Within HSE06, K2NiF4-type Ba2RuO4 [I4/mmm] (remark: without LO-TO splitting) is found to have an ω_max(Γ) of 578 cm⁻¹.

Within HSE06, NbS (niobium monosulfide) [P-6m2] is found to have a calculated VBM–CBM gap of 0.0 eV.

Y2Ir2In [Immm] (+1.5% biaxial strain parallel to (100)) was studied in r²SCAN, where its wavenumber of the lowest-lying optical phonon at the Brillouin zone centre (negative if imaginary) equals 81.17 cm⁻¹.

W2Ni [I4/mcm] was studied in GGA-PBEsol, where its wavenumber of the lowest-lying optical phonon at the Brillouin zone centre (negative if imaginary) equals 92.15 cm⁻¹.

Within PET-OMAD-S (machine-learned potential), Ag2ZnGeSe4 [I-42m] is found to have a maximum zone-centre phonon frequency ω_max of the modelled cell of 262.3 cm⁻¹.

WCu2Ni [P4/mmm] (in the WRu2Ni lattice) was studied in r²SCAN, where its mean nearest-neighbour (NN) spacing equals 2.640 angstrom and its average Cu-site bond length (12 nearest neighbors) equals 2.660 angstrom.

SrMg2P2 [P-3m1] (+0.8% strain applied along the [0001] axis) was studied in r²SCAN, where its atomic volume equals 23 Å³ per atom.

Within SCAN, Al2B3N5 [I-4m2] is found to have an atomic volume of 8 Å³ per atom.

Within GGA-PBEsol, LaCoSi [P4/nmm] is found to have a mass density of 6.549 g/cm3, a mean nearest-neighbour (NN) spacing of 2.541 angstrom, a lattice parameter a of 3.991 angstrom, a lattice constant c of 7.192 angstrom and an average La-site bond length (8 nearest neighbors) of 3.022 angstrom. Experimentally, LaCoSi (P4/nmm) has a = 4.069, c = 7.18 Å (PbFCl type).

Within RPA@PBEsol, CrP4 (chromium tetraphosphide) [Immm] (remark: doubtful: it includes the strain energy of another functional's geometry) is found to have a formation energy of 0.2 eV per atom.

AgAlSnS4 [I-4] (in the AgAlSnSe4 lattice) was studied in HSE06, where its calculated VBM–CBM gap equals 2.5 eV.

Mn2AlPb [I4mm] was studied in HSE06 (remark: doubtful: differences from other cells or methods may come from unequal k-meshes, smearings or other settings; without LO-TO splitting), where its ω_max(Γ) equals 393 cm⁻¹.